Calculated properties

[r²SCAN] CuNi₂Zn₃ (space group P4/mmm), (001) slab, top layer Cu, then Zn: work function = 4.47 eV
[r²SCAN] B₂Ir₃Sm (space group P6/mmm), (101̄1) slab, top layer B, then SmIr₂: work function = 3.79 eV
[r²SCAN] CuDySi (space group P6₃/mmc), (101̄0) slab, top layer a half-occupied layer of Dy, then CuSi: work function = 2.27 eV
[r²SCAN] Ag₁₆Ca₆N (space group Im3̄m), (110) slab, top layer a half-occupied layer of Ca, then Ag: work function = 3.32 eV
[r²SCAN] Ca₂P₃Pt₄ (space group I4̄m2), (001) slab, top layer a half-occupied layer of Ca, then P: work function = 2.68 eV
[r²SCAN] Ag₂AuY₃ (space group P4/mmm), (100) slab, top layer Ag₂Au, then 3 Y: work function = 4.09 eV
[r²SCAN] NbRh (space group P4/mmm), (001) slab, top layer Nb, then Rh: work function = 4.73 eV
[r²SCAN] SrZn5 (space group Pnma), (100) surface, ending in Zn over Zn: work function = 3.89 eV
[r²SCAN] PtSbSe (space group P213), (111) surface, ending in half a plane of Se over 3 Sb: work function = 4.69 eV
[r²SCAN] LaRh3 (space group R-3m), (10-11) surface, ending in Rh over La: work function = 3.23 eV
[r²SCAN] Au₂Nb₃ (space group I4/mmm), (101) slab, top layer a half-occupied layer of Au, then Nb and Nb: work function = 4.10 eV
[r²SCAN] Cu₂HgIn₂S₅ (space group Cm), (001) slab, top layer a half-occupied layer of Cu, then S: work function = 5.21 eV
[r²SCAN] Al₈Hf₃Nb (space group R3m), (011̄2) slab, top layer 6 Al, then 2 Hf: work function = 4.10 eV
[r²SCAN] tetragonal AsFeMn, (110) slab, top layer a half-occupied layer of Fe, then MnAs: work function = 4.21 eV
[r²SCAN] AuGe₂LaPd (space group P4/nmm), (001) slab, top layer Pd, then 2 Ge: work function = 4.53 eV
[r2SCAN+rVV10] Bi₂In₅Te (space group Cm), (010) slab, top layer In₁.₅Bi₁.₅ (out of In₂Bi₂), then In₃Te: work function = 3.99 eV